With PBE+D3, we obtain for KAu3S2 [C2/m] (remark: doubtful) a hole mass (harmonic mean over directions) of 1.899 m_e.
With DFT (LDA), we obtain for In5YN6 [P31m] (remark: doubtful) a hole mass (harmonic mean over directions) of 0.358 m_e.